Calculated properties

At the r2SCAN on HSE06 geometries level, a Sc–vacancy defect pair (Sc_Hf–V_O) in monoclinic HfO2 (defect charge 0, S = 1/2, O position (3 × Hf, d_avg = 2.08 Å), ~C1 point symmetry) shows a net spin on all the Hf atoms of 0.52 electrons, a net spin on all the O atoms of 0.32 electrons and a net spin on all the Sc atoms of 0.16 electrons. At the HSE06 on r2SCAN geometries level, an H atom (neighbours Zn at 1.62 Å (which has 3 O), Zn at 1.82 Å (4 O); nearest O at 2.60 and 2.67 Å) at an O vacancy holding one H (charge -1; as H on metal; the missing O was bonded to 4 Zn; nearest metals Zn at 1.8 Å, Zn at 1.8 Å, Zn at 2.0 Å, Zn at 2.2 Å and Ga at 3.1 Å) in amorphous ternary oxide containing gallium and zinc in a mole ratio of 1 to 2 (remark: such values missed their lab check, which had only other elements; a learned potential made the glass; it may ionize in a larger cell; metals trap two of the electrons, and in HSE06 such forms are almost never as stable as charge +1) shows a quadrupole coupling C_Q of ²H of 0.070 MHz and a field-gradient asymmetry η of 0.12. At the r2SCAN molecular dynamics level, one impact of a neutral 25 eV F atom on Si(100)-(2×1), with one F on each dimer atom (incident along the normal, aimed at a point 0.1 Å from the highest Si atom, on a line that passes 0.59 Å from F 1.5 Å above the top and 0.10 Å from Si at the top, slab at 0 K, depths below the host's highest atom, negative above it) (remark: one trajectory, not a mean) shows a kinetic energy of the slab (at 24.9 fs) of 14.75 eV, a kinetic energy of the slab (at 30.9 fs) of 14.07 eV, a kinetic energy of the slab (at 85 fs) of 13.24 eV, a kinetic energy of the slab (at 160 fs) of 6.10 eV, a kinetic energy of the slab (at 329.3 fs) of 10.00 eV and a kinetic energy of the slab (at 445.1 fs) of 8.23 eV. According to DFT-r2SCAN, an O atom (bonded to 1 In and 3 Zn; 3.66 Å from the defect) at interstitial H (charge -1; as a hydroxyl; nearest metals Zn at 2.4 Å, Zn at 2.9 Å, In at 2.9 Å, Zn at 2.9 Å and In at 3.0 Å) in amorphous ternary oxide containing indium and zinc in a mole ratio of 1 to 3 (remark: such values missed their lab check; a learned potential made the glass; it may ionize in a larger cell; metals trap two of the electrons, and in HSE06 such forms are almost never as stable as charge +1; includes a lasting rearrangement of the glass) has a quadrupole coupling C_Q of ¹⁷O of -1.54 MHz and a field-gradient asymmetry η of 0.89. At the PBEsol on HSE06 geometries level, a Tc dopant on an Al site (Tc_Al) in corundum (Al2O3) (charge +3, spin 1/2, about C1 symmetry, nucleus: Al with 6 O at 1.84 to 1.95 Å, 3.35 Å from the atom with the most spin) (remark: the isotropic part lacks core polarization) shows an isotropic ²⁷Al hyperfine coupling a of 11.0 MHz and an axial ²⁷Al hyperfine coupling b (A∥ = a + 2b) of 1.67 MHz. At the PBE0-D3(BJ)/SMD//B3LYP-D4 level, the aqueous cleavage of the Ge-Si bond of Ge(SiH3)(OH)F-SiH3 (a cluster model of SiGe) by water (3 further explicit waters, in pure water, an alternative to the lowest path found, direct path with no adduct) (remark: this method missed its lab check; ωB97M-V's barriers for Ge and SiGe are far above those from measured etch rates) shows a Gibbs energy barrier at 25 °C (largest rise from the reactants or any minimum reached first) of 149.8 kJ/mol. According to RPBE at r2SCAN's lattice, a B–P defect pair (B_C–P_Si) in 3C-CSi (3C polytype, charge 0, C3v symmetry) has a mean distance from P to 3 C neighbours (for the defect's P) of 1.841 Å and a bond length B-P (at the defect) of 1.847 Å. According to DFT-r2SCAN, an O atom (bonded to 4 Ga at 1.91 to 2.14 Å) in amorphous Ga2O3 (a-Ga2O3) (no defects, quench #5) (remark: such values missed their lab check; a learned potential made the glass) has a quadrupole coupling C_Q of ¹⁷O of 2.68 MHz and a field-gradient asymmetry η of 0.48.